Computed values

* the aqueous oxidation of the Si-C bond of Si(OSiH3)2(OH)-CH3 (a cluster model of a low-k organosilicate) by peracetic acid, 3 further explicit waters, etchant at 1 mol/L, multistep oxidation: PBE0-D3(BJ)/SMD//B3LYP-D4 (remark: this method missed its lab check; the change with temperature is unreliable) per-bond log10 TST rate (rate in s⁻¹) for 1 M etchant at T = 80 °C -9.4
* aqueous-phase scission of the germanium–silicon bond in Ge(SiH3)(OH)F-SiH3 (a molecular model for SiGe) by HF, 3 additional explicit water molecules, 1 M etchant, associative mechanism: LC-ωPBE-D3(BJ)/SMD//B3LYP-D4 (remark: this method missed its lab check; the change with temperature is unreliable; ωB97M-V's barriers for Ge and SiGe are far above those from measured etch rates) per-bond log10 TST rate (rate in s⁻¹) for 1 M etchant at T = 80 °C -14.0
* Hf–O bond cleavage in Hf(OH)3-OHf(OH)3 (a cluster model of HfO2) by F⁻ in aqueous solution, plus 3 explicit H2O, etchant conc. 1 M, route beginning with attachment of the incoming group to the metal: PBE0-D3(BJ)/SMD//B3LYP-D4 (remark: this method missed its lab check; the change with temperature is unreliable; the metal has fewer neighbors than in many solids, so may react far more easily than its film; the metal may hold too few waters; ωB97M-V's barriers on metals are below measured ones; forms with a further bridge, which can be much lower, were left out) per-bond log10 TST rate (rate in s⁻¹) for 1 M etchant at T = 80 °C 4.9
* the aqueous cleavage of the Si-O bond of Si(OH)3-OGa(OH)2(H2O) (a cluster model of a silicate of Ga) by HF2⁻, 3 further explicit waters, etchant at 1 mol/L, associative path: ωB97M-V/SMD//B3LYP-D4 (remark: this method missed its lab check; the change with temperature is unreliable; the metal has fewer neighbors than in many solids, so may react far more easily than its film; the metal may hold too few waters; forms with a further bridge, which can be much lower, were left out) per-bond log10 TST rate (rate in s⁻¹) for 1 M etchant at T = 80 °C 6.3
* aqueous cleavage of the Si-N bond of Si(OSi(OH)3)(OH)2-NHSiH3 (a cluster model of nitride with silica on it) by H3PO4 with H3O⁺, associative mechanism, 3 additional explicit waters, preformed etchant complex at 1 mol/L: LC-ωPBE-D3(BJ)/SMD//B3LYP-D4 (remark: this method missed its lab check; the change with temperature is unreliable; ωB97M-V's Si-N barriers are far below those from measured etch rates) log10 of the per-bond transition state theory rate in s⁻¹ at 80 °C with 1 M preformed etchant complex 6.8, log10 of the per-bond transition state theory rate in s⁻¹ at 160 °C with 1 M preformed etchant complex 5.5
* the aqueous cleavage of the Si-Si bond of Si(SiH3)F2-SiH3 (a cluster model of silicon) by OH⁻, 6 further explicit waters, etchant at 1 mol/L, associative path: r²SCAN-D4/SMD//B3LYP-D4 (remark: this method missed its lab check; the change with temperature is unreliable; the vibrations don't confirm a saddle) per-bond log10 TST rate (rate in s⁻¹) for 1 M etchant at T = 80 °C 7.0
* the aqueous cleavage of the Y-O bond of Y(OH)2(H2O)-OSi(OH)3 (a cluster model of a silicate of Y) by acid hydrolysis with H3O⁺, 3 further explicit waters, etchant at 1 mol/L, hydrolysis: ωB97M-V/C-PCM//B3LYP-D4 (remark: this method missed its lab check; the change with temperature is unreliable; the metal has fewer neighbors than in many solids, so may react far more easily than its film; the metal may hold too few waters; ωB97M-V's barriers on metals are below measured ones; forms with a further bridge, which can be much lower, were left out) per-bond log10 TST rate (rate in s⁻¹) for 1 M etchant at T = 80 °C 4.6, per-bond log10 TST rate (rate in s⁻¹) for 1 M etchant at T = 160 °C 5.9
* the aqueous cleavage of the In-P bond of In(OH)2(H2O)-PH2 (a cluster model of InP) by acetic acid, 3 further explicit waters, etchant at 1 mol/L, a path on which the metal first binds the new group: ωB97M-V/SMD//B3LYP-D4 (remark: this method missed its lab check; the metal has fewer neighbors than in many solids, so may react far more easily than its film; the metal may hold too few waters; ωB97M-V's barriers on metals are below measured ones) per-bond log10 TST rate (rate in s⁻¹) for 1 M etchant at T = 25 °C -4.4